| crystal | space group | theory | result |
|---|---|---|---|
| F6 O4 Sn1 Zr3 | Fm-3m, #225 | DFT-PBEsol | density 5.897 g cm⁻³; mean distance to the closest neighbouring atom 2.175 Å; cell parameter a 10.87 Å; average distance d_avg from Sn to the 4 nearest atoms 2.503 Å |
| Ba2 O6 Sn1 Zr1 | Fm-3m, #225 | DFT-r2SCAN | density 6.654 g cm⁻³; mean distance to the closest neighbouring atom 2.251 Å; cell parameter a 8.337 Å; average distance d_avg from Ba to the 8 nearest atoms 2.948 Å |
| As4 Ga4 Sc1 Ta2 Y1 | C222, #21 | DFT-PBEsol | density 8.630 g cm⁻³; mean distance to the closest neighbouring atom 2.689 Å; cell parameter a 8.848 Å; unit-cell parameter b 9.070 Å; c-axis length 5.152 Å; average distance d_avg from Sc to the 10 nearest atoms 2.828 Å |
| Al1 Cd1 In2 Ni4 Zr2 | Amm2, #38 | DFT-PBEsol | density 8.077 g cm⁻³; mean distance to the closest neighbouring atom 2.558 Å; cell parameter a 3.393 Å; unit-cell parameter b 9.847 Å; c-axis length 9.675 Å; average distance d_avg from Cd to the 6 nearest atoms 2.711 Å |
| Y2Lu2O3S3 | Pm | DFT-PBEsol | density 6.256 g cm⁻³; mean distance to the closest neighbouring atom 2.349 Å; cell parameter a 6.334 Å; unit-cell parameter b 3.694 Å; c-axis length 7.648 Å; conventional-cell β 94.73 degrees |
| Bi1 O2 Sc1 Se1 | Cmcm, #63 | DFT-PBEsol | density 7.290 g cm⁻³; mean distance to the closest neighbouring atom 2.321 Å; cell parameter a 5.337 Å; unit-cell parameter b 11.79 Å; c-axis length 5.283 Å; average distance d_avg from Bi to the 4 nearest atoms 2.329 Å |
| Co2Ni3Cu | Cm | DFT-PBE | density 8.935 g cm⁻³; mean distance to the closest neighbouring atom 2.455 Å; cell parameter a 9.241 Å; unit-cell parameter b 2.497 Å; c-axis length 5.970 Å; conventional-cell β 105.3 degrees |
| ordered In0.8Al0.1Ga0.1P0.2As0.8 | Pm, #6 | DFT-PBE | density 5.003 g cm⁻³; mean distance to the closest neighbouring atom 2.591 Å; cell parameter a 7.397 Å; unit-cell parameter b 4.298 Å; c-axis length 17.67 Å; conventional-cell β 97.88 degrees |
| Nb1 O8 V2 W1 | Pmmm, #47 | DFT-PBE | density 6.334 g cm⁻³; mean distance to the closest neighbouring atom 1.979 Å; cell parameter a 2.920 Å; unit-cell parameter b 6.701 Å; c-axis length 6.787 Å; average distance d_avg from V to the 6 nearest atoms 2.012 Å |
| Li6VBr2Cl6 | Fm-3m | DFT-r2SCAN | density 2.728 g cm⁻³; mean distance to the closest neighbouring atom 2.555 Å; cell parameter a 10.42 Å; average distance d_avg from Cl to the 5 nearest atoms 2.586 Å; average distance d_avg from Br to the 5 nearest atoms 2.606 Å |
| CsHgSbS3 | Cmc21 | DFT (LDA) | density 5.576 g cm⁻³; mean distance to the closest neighbouring atom 2.629 Å; cell parameter a 4.060 Å; unit-cell parameter b 14.80 Å; c-axis length 10.93 Å; average distance d_avg from S to the 3 nearest atoms 2.641 Å |
| ordered Ga0.5Al0.5As0.5P0.5 | I212121, #24 | DFT-PBEsol | density 3.912 g cm⁻³; mean distance to the closest neighbouring atom 2.388 Å; cell parameter a 5.564 Å; unit-cell parameter b 5.564 Å; c-axis length 11.11 Å; average distance d_avg from P to the 4 nearest atoms 2.369 Å |